At the HSE06 on r2SCAN geometries level, an O atom (bonded to 1 In, 1 Ga and 1 Zn at 1.85 to 2.03 Å) in low-density a-InGaZnO4 (ρ = 5.24 g/cm³) (undefected host, quenched structure no. 1) (remark: such values missed their lab check; a learned potential made the glass) shows a quadrupole coupling C_Q of ¹⁷O of 6.11 MHz.

According to LDA, Y–Gd co-doped polar o-phase Hf0.5Zr0.5O2 (Pca2_1) with Y on 3.12% and Gd on 3.12% of cation sites, compensated by vacancies on 1.56% of O sites (zero stress, single Hf15Zr15YGdO63 SQS cell, homogeneous polarization switching with polar and spacer layers interchanged) (remark: not checked against measurements) has a switching barrier of 42.4 meV per formula unit, an energy of the reversed state relative to the start, with the dopants left in place of 18.2 meV per formula unit and a spontaneous polarization (half the charge switched along c) of 51.0 μC/cm².

According to one-shot HSE06 on r2SCAN+rVV10 orbitals and geometries, an isolated slab of 10 cation layers cleaved from bulk brookite TiO2 parallel to (100) (pristine surface, indexed using lattice parameters 9.2, 5.4 and 5.1 Å) (remark: not checked against measurements; one-shot gaps come out too wide in this compound; the k-mesh can miss a band edge) has an electron affinity (mean of both faces) of 4.50 eV and a calculated band gap (counting any surface states) of 4.23 eV.

According to PBE0-D3(BJ), the gas-phase reaction SnI4 + H2O → SnI3(OH) + HI (remark: not checked against measurements) has a reaction enthalpy at 298 K of 92.3 kJ/mol and a reaction entropy at 298 K and 1 bar of 33 J/(mol K).

At the transition-state theory on optB88-vdW//r2SCAN+rVV10 level, trimethylaluminium adsorbed on a full inhibitor layer of bis(dimethylamino)dimethylsilane (bound by SiMe2(NMe2)2 + H* → SiC4H12N* + C2H7N; 2.1 per nm²), less one molecule per cell, on amorphous SiO2 with 4.1 OH per nm² (1.45 nm² cell, gas at 10 Pa) (remark: not checked against measurements; one patch of a glass that a learned potential made; the reference layer relaxed to a lower form; the slab has a lower form; with estimated vibrations) shows a log10 of the equilibrium fractional coverage by the intact molecule, ignoring reactions (250 °C) of -2.5.

At the rev-vdW-DF2 level, the band of the bend of H bonded to Ge and Si (mixed with the bend of GeH bonded to two Si; the lower in wavenumber of 2 such; one mode per cell) at the reacting site after the step H* + H* → H2(g) (with both atoms from the first of two neighbouring top atoms that aren't dimerised (SiH-H and GeH-H); each site atom also has an outer H) on Si(001)-2x1 with a chemisorbed H layer (cell covering 2.4 square nanometres) (remark: not checked against measurements; the product may have lower forms) shows an infrared intensity (per cell, field normal to the surface) of 0.0 km/mol.

According to harmonic transition-state theory on r2SCAN+rVV10//rev-vdW-DF2, the reaction CH2CC* + O* → CHCC* + OH* on Ru(10-15) (remark: the same calculation in rev-vdW-DF2 missed its lab check on barriers; a much lower path may exist) has a log10 of the forward rate constant in s⁻¹ (200 °C, per site at unit coverages) of -6.3, a log10 of the forward rate constant in s⁻¹ (300 °C, per site at unit coverages) of -2.9, a log10 of the forward rate constant in s⁻¹ (400 °C, per site at unit coverages) of -0.5 and a log10 of the backward rate constant in s⁻¹ (300 °C, per site at unit coverages) of 0.7.

At the r2SCAN+rVV10 on rev-vdW-DF2 geometries level, an ordered monolayer of the amine C12H27N (R-NH2 → RNH2*, R = dodecyl) on clean (-111) surface of monoclinic HfO2 (coverage 2.29 molecules nm⁻², 1 per surface cell) (remark: this kind of calculation missed its lab check; such changes were mostly too negative) shows a change in work function on coating (the step in the vacuum level, with no band bending) of -1.72 eV.

At the r2SCAN+rVV10 level, the band of the antisymmetric C-H stretch of CH3 bonded to N (the 2nd highest in wavenumber of 3 such; one mode per cell) at the reacting site after the step O-H* + Hf(NEtMe)4 → O-Hf(NEtMe)3* + HNEtMe on Ge(100)-(2×1) with coadsorbed OH and H (one pair per dimer, all OH along one edge of the dimer row) (cell covering 1.3 square nanometres) (remark: the product may have lower forms) shows a mean length of the stretching bonds of 1.096 Å and a Cartesian force constant between the bond's two atoms (along the bond) of 28.9 eV/Å².

According to RPBE, a single Cu adatom at a close-packed step, with Co in every second site of its edge, of Cu(100) (remark: the added element's arrangement is assumed) has an energy at the step's foot relative to the terrace of -0.359 eV.

At the r²SCAN level, an In atom (neighbours O at 2.09, 2.10, 2.20 and 2.25 Å; nearest metal In at 3.17 Å; 2.09 Å from the defect) with the most spin in its sphere at an O vacancy (charge +1; the missing O was bonded to 3 In; nearest metals In at 2.1 Å, In at 2.5 Å, In at 2.6 Å, In at 3.1 Å and In at 3.3 Å) in amorphous In-Zn-O with In:Zn = 5:1 (remark: a learned potential made the glass; it may ionize in a larger cell; this form is never the stable one in HSE06) shows a net s spin on the atom (in its PAW sphere) of 0.109 electrons, a net p spin on the atom (in its PAW sphere) of 0.051 electrons and a net d spin on the atom (in its PAW sphere) of 0.001 electrons.

According to rev-vdW-DF2, Si/Ti-terminated TiSi(210) with one Ti atom 0.4 Å below the surface replaced by Al (axes b < c < a) (remark: this method missed its lab check on pure metals) has a substitution energy (Al taken from solid Al, Ti returned to solid Ti) of 1.10 eV and a segregation energy (from the like site 5.1 Å deep, negative if this site is favored) of -1.60 eV.

At the LDA level, Hf-doped Sr4Ti3O10 (Ruddlesden-Popper phase, 1 Ti replaced per 2 formula units) (stress-free, space group C2/m, the ideal Ruddlesden-Popper cell's axes a ≤ b, single domain at 0 K and fixed strain) (remark: the same calculation in r2SCAN+rVV10 missed its lab check) shows a mean static permittivity of 93.2, a static permittivity along a of 121, a static permittivity along b of 121 and a static permittivity along c of 38.4.

According to HSE06, Si_db + F (site back-bonded to three Si) near the interface of a SiO2 film on a Si(001) substrate (0.8 Å on the silicon side of interface no. 2) (remark: one site in one model; the site was built around H, so may be tight; a lower structure may be missing; not checked against measurements) has a passivation reaction energy (negative if exothermic) exchanging atoms with F2 molecules (Fermi level at mid-gap of Si) of -4.77 eV and a passivation reaction energy (negative if exothermic) from HF, releasing 1/2 H2 (Fermi level at mid-gap of Si) of -1.86 eV.

At the harmonic transition-state theory on r2SCAN+rVV10//rev-vdW-DF2 level, the reaction Sc(CH3NCH2)(N(CH3)2)2* → Sc(N(CH3)2)2* + CH3NCH2* on Al/Sc-terminated Al3Sc(111) (remark: the same calculation in rev-vdW-DF2 missed its lab check on barriers) shows a log10 of the forward rate constant in s⁻¹ (200 °C) of 8.3, a log10 of the forward rate constant in s⁻¹ (300 °C) of 9.1, a log10 of the forward rate constant in s⁻¹ (400 °C) of 9.7 and a log10 of the backward rate constant in s⁻¹ (300 °C, per site at unit coverages) of 7.2.

According to GGA-PBEsol, wurtzite AlN with B on 16.7% of the cation sites ((0001) film at -2% biaxial strain, one quasi-random Al40B8N48 cell, single domain) (remark: not checked against measurements; linear only in small strains; functionals disagree widely) has a piezoelectric constant e33 of 0.62 C/m².

According to r2SCAN+rVV10, monoclinic ZrO2, space group P21/c (lattice-matched to the polar phase's (001) plane under +3% biaxial strain, in its own preferred orientation by energy) has a monoclinic angle of 99.5 degrees, a volume per cation site of 35.68 Å³ and a mean in-plane stress (positive if tensile) of 3.8 GPa.

At the r2SCAN+rVV10 level, the reaction H* + H* → H2(g) (recombinative desorption) at neighbouring atoms of two dimers in one row (Ge-H and Ge-H) on H-covered Si(001)-2×1, with its top two layers of Ge (cell cross-section 2.36 nm² parallel to the surface) (remark: this method missed its lab check on barriers) shows an activation barrier of 1.69 eV, a reverse barrier (from the adsorbed products) of 0.01 eV and an overall barrier (largest rise from any state to a later one, desorption included) of 1.72 eV.

At the RPBE level, a single Ir adatom on Co(0001) with both in-plane lattice constants reduced by 3% (remark: not checked against measurements) shows a hopping diffusion barrier in the easiest direction of 0.124 eV.

At the r²SCAN level, an O atom (bonded to 1 In and 3 Zn; 3.33 Å from the defect) at interstitial H (charge -1; as a hydroxyl; nearest metals Zn at 2.2 Å, Zn at 2.4 Å, Zn at 2.4 Å, Zn at 2.4 Å and Zn at 2.4 Å) in amorphous In-Zn-O with In:Zn = 1:3 (remark: such values missed their lab check; a learned potential made the glass; it may ionize in a larger cell; metals trap two of the electrons, and in HSE06 such forms are almost never as stable as charge +1) shows a quadrupole coupling C_Q of ¹⁷O of 1.46 MHz and a field-gradient asymmetry η of 0.66.

According to rev-vdW-DF2, the surface reaction NbBr5(ads) + SiI3(ads) → NbBr4(ads) + SiBrI3(ads) on Si-terminated NbSi2(10-12) (remark: this method missed its lab check; further bonds break past the saddle) has an activation barrier from the separately adsorbed reactants of 1.03 eV.

At the r2SCAN-D4//PBE0-D3(BJ) level, the gas-phase reaction HfBr4 → HfBr3 + Br (remark: not checked against measurements) shows a bond dissociation enthalpy at 298 K of 435.8 kJ/mol.

At the GGA-PBEsol level, delta′-Al3Li (space group Pm-3m) (remark: not checked against measurements) shows a ballistic conductance per area (across the (001) plane) of 0.937 ×10¹⁵ S/m², a ballistic conductance per area (across the (110) plane) of 0.948 ×10¹⁵ S/m², a ballistic conductance per area (across the (111) plane) of 0.922 ×10¹⁵ S/m² and a ballistic conductance per area (mean over all planes) of 0.941 ×10¹⁵ S/m².

At the harmonic transition-state theory on r2SCAN+rVV10//rev-vdW-DF2 level, the reaction Rh(CH2CHCH2)(CO)* → Rh(CO)* + CH2CHCH2* on Al/Rh-terminated RhAl(110) (remark: the same calculation in rev-vdW-DF2 missed its lab check on barriers; close to its periodic image, so may depend on the cell's size) shows a log10 of the forward rate constant in s⁻¹ (200 °C) of 2.4, a log10 of the forward rate constant in s⁻¹ (300 °C) of 4.2, a log10 of the forward rate constant in s⁻¹ (400 °C) of 5.4 and a log10 of the backward rate constant in s⁻¹ (300 °C, per site at unit coverages) of 8.2.